First-principles data

formula; case; functional; remark; passivation reaction energy (negative if exothermic) exchanging atoms with F2 molecules (Fermi level at mid-gap of amorphous HfO2) [eV]; passivation reaction energy (negative if exothermic) from HF, releasing 1/2 H2 (Fermi level at mid-gap of amorphous HfO2) [eV]
near-interfacial V_O defect with one F atom added, a-HfO2 on a-SiO2; 2.7 Å deep in a-HfO2, measured from interface 1; HISS; "one site in one model; includes a wider rearrangement of the stack; a lower structure may be missing; not checked against measurements"; -4.68; -1.64